Cd2Mg3Se6Zn (No. 8), P at the Se position (site 5 of 6), 16.7% P by PBEsol (remark: doubtful) => net spin magnetic moment per cell 0.153 Bohr magnetons, highest spin magnetic moment among all atomic sites 0.052 Bohr magnetons
BaBr6Th (No. 51), neutral interstitial Ba, 32-atom cell by rVV10 (remark: doubtful) => net spin magnetic moment per cell 2 Bohr magnetons